| Compound | Symmetry | Method | Remark | net magnetization [μB per atom] |
|---|---|---|---|---|
| monoclinic LaAgSb2O5 | No. 14 | r²SCAN+rVV10 | - | 0.00 |
| cubic Ra2BaWO6 | No. 225 | r²SCAN | - | 0.00 |
| monoclinic Mn3PtS6 | No. 12 | r²SCAN | - | 0.00 |
| Ba3LaMo3O12 | P-1 | r²SCAN+U | - | 0.00 |
| MgIn2Te4 | I-4 | r²SCAN+rVV10 | - | 0.00 |
| monoclinic Co2IrBi | No. 12 | r²SCAN+rVV10 | the magnetic order is undecided | 1.06 |
| Ti2GeO5 | Pca21 | r²SCAN+U | - | 0.00 |
| tetragonal NaCu2ScF8 | No. 97 | r²SCAN+U | - | 0.00 |
| trigonal KLi3Ti2F12 | No. 149 | r²SCAN | - | 0.00 |
| orthorhombic MgBeS2 | No. 33 | r²SCAN+rVV10 | - | 0.00 |
| monoclinic CuAuVO5 | No. 12 | r²SCAN+U | - | 0.00 |
| orthorhombic CaFe2TeO6 | No. 36 | r²SCAN+U | - | 0.00 |
| rhombohedral TiOs3 | No. 166 | r²SCAN | - | 0.00 |
| orthorhombic YGa4N5 | No. 29 | r²SCAN | - | 0.00 |
| tetragonal Sr2NiO4 | No. 139 | r²SCAN+U | - | 0.00 |
| trigonal Co3Ni3C | No. 164 | r²SCAN | the magnetic order is undecided | 1.11 |
| orthorhombic Th2ZrNbSb2 | No. 71 | r²SCAN | - | 0.00 |
| orthorhombic SbAsTe2Se | No. 62 | r²SCAN+rVV10 | - | 0.00 |
| orthorhombic Bi2TeO6 | No. 64 | r²SCAN | - | 0.00 |
| monoclinic Cs3MnI6 | No. 14 | r²SCAN+U+rVV10 | the magnetic order is undecided | 0.40 |
| monoclinic Pb3(AsO4)2 | No. 15 | r²SCANh | - | 0.00 |
| monoclinic SrCuS2O6 | No. 4 | HSE | the magnetic order is undecided | 0.05 |
| tetragonal CuO | No. 131 | r²SCAN+U | - | 0.00 |
| CaRu2Se5 | P21 | r²SCAN | - | 0.00 |